Calculated properties

crystal & space group & theory & hole mass parallel to the c-axis [m0] & effective mass of holes in the a direction [m0] & b-axis hole mass m_h,b [m0] & experiment \\
\hline
tin monosulfide & Cmc21 & r²SCAN+rVV10 & 0.16 & 0.63 & 0.67 & SnS (orthorhombic, Pnma): hole mass 0.95 m_e (density-of-states), hole mass 0.2 m_e (single crystal, in the basal plane, infrared free-carrier reflection) \\